Simulation summary

| formula | space group | system | functional | remark | result |
|---|---|---|---|---|---|
| Si(110) surface with H termination | - | reaction H* + H* → H2(g) (recombinative desorption) at two bonded surface atoms (Si-H and Si-H), periodic surface cell, 1.25 nm² | r²SCAN+rVV10 | this method missed its lab check on barriers | barrier height 2.85 eV; backward barrier from the adsorbed products 0.61 eV |
| reduced-density amorphous InGaZnO4 (ρ = 5.53 g cm⁻³) | - | Ga atom (bonded to 5 O; 2.92 Å from the defect) at an O vacancy holding one H (charge +1; as H on metal; the missing O was bonded to 1 In and 2 Zn; nearest metals Zn at 1.5 Å, Zn at 1.6 Å, In at 2.5 Å, Ga at 2.9 Å and Zn at 3.4 Å) | r²SCAN | not checked against measurements; a learned potential made the glass; without the cell's charged background, about 0.2 eV higher per unit of positive charge; with the core hole its sign may differ | initial-state contribution to the Ga 1s binding energy shift from the average over Ga atoms in the defect-free film 0.33 eV; initial-state gallium 1s core-electron binding energy minus that of the same atom without the defect -0.11 eV |
| hexagonal elemental ruthenium | P63/mmc | interstitial O (O_i) diffusion | r²SCAN+rVV10 on rescaled r²SCAN geometries | the same calculation in r2SCAN missed its lab check on diffusivities; reaching this path from the most stable site may cost more | classical migration barrier in the [001] direction (no zero-point correction) 1.14 eV; activation energy for migration parallel to [001] including r2SCAN zero-point energy 1.11 eV |
| elementary step CH2C(O)CHC(CH)O* + O* → CH2C(O)CHC(C)O* + OH* on Mo(111) | - | - | harmonic transition-state theory on rev-vdW-DF2 | this method missed its lab check on barriers | log10 k_fwd (s⁻¹ per site, unit coverages) at 200 °C 3.2; log10 k_fwd (s⁻¹ per site, unit coverages) at 300 °C 4.9; log10 k_fwd (s⁻¹ per site, unit coverages) at 400 °C 6.1; log10 of the backward rate constant in site⁻¹ s⁻¹ at 300 °C and unit coverages 3.3 |
| bixbyite indium sesquioxide | Ia-3 | vanadium at the In position, Wyckoff position 24d, coordinated by 6 O at an average distance of 2.19 Å | DD-RSH-CAM | - | shortest V–O separation, defect charge +2 1.73 Å; distance of the V atom from the lattice site, charge +2 0.15 Å; shortest V–O separation, defect charge +1 1.88 Å; distance of the V atom from the lattice site, charge +1 0.04 Å; shortest V–O separation, defect charge 0 2.03 Å; distance of the V atom from the lattice site, charge 0 0.01 Å |
| the Σ27 (552)[1-10] symmetric tilt grain boundary in CsCl-type NiAl | - | - | r²SCAN | - | r_void,max (void center to nearest nucleus) 2.13 Å |
| m-hafnium dioxide | - | Y at the Hf position (YHf), spin magnetic moments of 2 and 1 μB in charge states +1 and 0, respectively | DD-r²SCAN + one-dimensional multiphonon theory with HSE06 coupling | the same atoms are lower as another defect; the carrier changes its orbital on the way; the host also self-traps holes; from an extrapolated curve; such values missed their lab check badly, and real capture can be far faster | direct NMP hole capture cross section, 300 K, charge state 0 2.6e-15 cm² |
| As(NMe2)3 adsorbed on α-cristobalite SiO2(101) with 4.9 single silanols per nm² | - | molecularly adsorbed at 0.61 per nm² | r²SCAN+rVV10 | - | adsorbate net charge from Bader analysis 0.12 e; ΔE_vac on adsorption -0.49 eV |
| amorphous indium zinc oxide with an atomic In:Zn ratio of 1:1 | - | O atom (bonded to 4 Zn at 1.91 to 2.10 Å), quenched structure 2, no defects | HSE06 on r²SCAN geometries | such values missed their lab check; a learned potential made the glass; the sign means little, as η is near 1 | NQCC C_Q for ¹⁷O 1.95 MHz |
| host Zn-O bond close to the interface of an amorphous Al2O3 film on amorphous InGaZn4O7 | - | 0.2 Å into the amorphous Al2O3 from interface 1, total charge 0, reaction: Zn-O + H2 → Zn-H + H-O | RPBE | one path at one site in one model; not checked against measurements | E_IS relative to neutral site + H2(g) 1.08 eV; relative energy of the transition state (zero: separated neutral site and H2 gas molecule) 2.56 eV; energy of the final state with respect to the neutral site plus free H2 2.31 eV |
| decomposition of adsorbed Al(CH3CH(CH2)CH3)3Cl to adsorbed Al(CH3CH(CH2)CH3)2Cl and adsorbed CH3CH(CH2)CH3 on Al3Ta(110) with Al termination | - | - | r²SCAN+rVV10//rev-vdW-DF2 | this method puts whole depositions too far uphill; a pose with a barely broken bond is lower | surface reaction energy ΔE, each adsorbate in its own cell -0.56 eV |
| near-interface Ga dangling bond with three N back-bonds at SiO2/GaN(1-100) | - | 0.7 Å into the GaN from interface 2, total charge 0, reaction: Ga• + H2 → Ga-H + H | r²SCAN | one path at one site in one model; a doubtful saddle; no saddle lies above both ends; not checked against measurements | forward activation energy 1.22 eV |